We ran WC on AuHf2W in Cmmm, #65 and found that its density of states within about 0.4 eV of the Fermi level is 0.772 states/eV per atom.
We ran hybrid DFT (HSE06) on CuGa3Sc2 in Pmm2, #25 and found that its density of states within about 0.4 eV of the Fermi level is 0.419 states/eV per atom.
When Al2Y in P63/mmc, #194 is calculated with hybrid DFT (HSE06) (remark: doubtful: the average over energy may be far from the value at the Fermi level itself, and can even change the other way), the density of states within about 0.4 eV of the Fermi level is 0.469 states/eV per atom.
When Hf2TaNbS4Se4 in C2/m is calculated with vdW-DF, the density of states within about 0.4 eV of the Fermi level is 0.431 states/eV per atom.